We ran r2SCAN+rVV10 with HSE06 band edges on Pm-3m YPd3(110) on Fd-3m ZnAl2O4(110) (remark: this method failed a lab check: a barrier's change between two metals on one substrate) and found that its electron Schottky barrier is 2.22 eV and its hole Schottky barrier is 3.82 eV. When a BaO(100) [Fm-3m]/MoSe2(0001) [P63/mmc] junction is calculated with r2SCAN+rVV10 with HSE06 band edges, the VBO (BaO − MoSe2) is 0.232 eV and the CBO (BaO − MoSe2) is 2.06 eV.